Calculated properties

| Compound | Case | Theory | Remark | Interatomic distance between bonded F and Hf atoms [Å] | Length of the F-Mo bond to the adsorbed species [Å] |
|---|---|---|---|---|---|
| fluorinated m-HfO2(-111) slab with 18.3 F atoms per nm² of surface | surface F atom (bonded to Hf, and to Mo of the adsorbate; level with the adsorbate-free surface's top heavy atom) beside intact adsorbed MoOCl4, surface coverage 0.76 nm⁻² | r2SCAN+rVV10 | the surface is metastable, as it has a lower form | 1.94 | 2.46 |